Calculated properties

NaSnClF2 (space group P21/m) by r²SCAN -> electron mass (along b) 0.54 m_e, electron mass (at 22° from [10−1]) 0.80 m_e, electron mass (at 8° from [101]) 2.6 m_e
Zr5Co2Bi (space group I4/mcm) by r²SCAN -> states at Fermi level with spin-orbit coupling 0.98 per eV per atom
Ag1 Au1 Te1 (space group C2/m) by r2SCAN+rVV10 -> resistivity times mean free path along worst axis 88.0 ×10⁻¹⁶ Ω m²
Al1 Na1 S1 Se1 (space group Cc) by r²SCAN -> electron mass (at 4° from the normal to the bc plane) 0.27 m_e, electron mass (along b) 0.28 m_e, electron mass (at 4° from c) 0.30 m_e
As3 P2 Sb1 Sc6 (space group C2/m) by HSE -> theoretical band gap with spin-orbit coupling 0.00 eV
C30H22 (space group P-1) by r2SCAN+rVV10 -> elastic constant (C44) 3.6 GPa, elastic constant (C55) 5.8 GPa, elastic constant (C66) 5.1 GPa, elastic constant (C14) 0.6 GPa, elastic constant (C15) -1.9 GPa, elastic constant (C16) -3.1 GPa
Au1 Cu2 Pt1 Ti2 Zn2 (space group P-4m2) by r²SCAN -> states at Fermi level with spin-orbit coupling 0.63 per eV per atom
Cu1 Zr4 (space group I4/m) by r²SCAN -> reflectance (450 nm) 57 %, reflectance (550 nm) 55 %, reflectance (633 nm) 58 %, reflectance (650 nm) 59 %
Bi1 Pd6 Zn2 (space group C2/m) by r²SCAN -> unscreened plasma energy of free electrons 4.26 eV, least unscreened plasma energy over polarisations 3.64 eV, plasmonic quality −ε1/ε2 at 633 nm 0.52, sunlight absorbed by an opaque piece 35 %, daylight through a 10 nm film 25 %, width of hyperbolic range 0.00 eV
Be1 Cs1 Gd1 Te3 (space group Cmcm) by r2SCAN+rVV10 -> hole mass (along a) 0.20 m_e, hole mass (along c) 2.4 m_e, hole mass (along b) 3.0 m_e
Pt3 Si2 Y1 (space group C2/m) by r²SCAN -> mean Bader basin volume (Y) 14.4 Å³, mean Bader basin volume (Pt) 21.2 Å³, mean Bader basin volume (Si) 11.2 Å³
Ca1 Ir4 Mg8 (space group I4/mmm) by r²SCAN -> field gradient Vzz (Ca) 0.75 ×10²¹ V/m², field gradient's asymmetry (Ca) 0.00, quadrupole coupling size (Ca) 0.737 MHz, highest NQR line (Ca) 0.158 MHz
Ag1 Pt2 S3 (space group P-3m1) by r2SCAN shifted to the HSE06 gap -> refractive index at 589 nm (across c) 3.34, refractive index at 589 nm (along c) 3.67
Ge1 Rh2 Si1 Y1 (space group I4mm) by r²SCAN -> field gradient Vzz (Y) -3.22 ×10²¹ V/m², field gradient's asymmetry (Y) 0.00, field gradient Vzz (Rh) -1.69 ×10²¹ V/m², field gradient's asymmetry (Rh) 0.52, field gradient Vzz (Ge) 1.61 ×10²¹ V/m², field gradient's asymmetry (Ge) 0.00
BaAc2PtO5 (space group P4/mbm) by r²SCAN -> theoretical band gap 2.7 eV
SrHg2Sn2 (space group C2/m) by r²SCAN -> interband ε2 (3 eV) 15, interband ε2 (5 eV) 4.1
Ti2Pd9Bi (space group P4/mmm) by r²SCAN -> mean Bader basin volume (Ti) 9.6 Å³, mean Bader basin volume (Pd) 16.5 Å³, mean Bader basin volume (Bi) 19.0 Å³
Ru2 Ta6 Ti1 (space group C2/m) by r²SCAN -> field gradient Vzz (Ti) 0.86 ×10²¹ V/m², field gradient's asymmetry (Ti) 0.28, quadrupole coupling size (Ti) 5.16 MHz, highest NQR line (Ti) 1.10 MHz, field gradient Vzz (Ru) 6.00 ×10²¹ V/m², field gradient's asymmetry (Ru) 0.17
Co3 Ni1 Y3 (space group Cmcm) by r²SCAN -> mean Bader basin volume (Y) 16.7 Å³, mean Bader basin volume (Co) 20.1 Å³, mean Bader basin volume (Ni) 19.1 Å³
C12H13N2O8V (space group P-1) by r2SCAN+rVV10 -> formation energy -0.6 eV/atom
Cl1 F3 Pt1 Rb2 (space group Amm2) by r²SCAN -> electrons per atom (filled shells, F 2p) 5.7, band centre from the valence band top (filled shells, F 2p) -4.38 eV
Nb1 Ni6 Zr1 (space group P-6m2) by r²SCAN -> reflectance (450 nm) 63 %, reflectance (550 nm) 65 %, reflectance (633 nm) 62 %, reflectance (650 nm) 61 %
Ba2LaOsO6 (space group C2/m) by r2SCAN shifted to the HSE06 gap -> refractive index at 589 nm (at 23° from a) 2.28, refractive index at 589 nm (at 45° from c) 2.29, refractive index at 589 nm (at 41° from b) 2.37
Rb3La2NdS6 (space group C2/m) by r2SCAN+rVV10 -> formation energy -2.2 eV/atom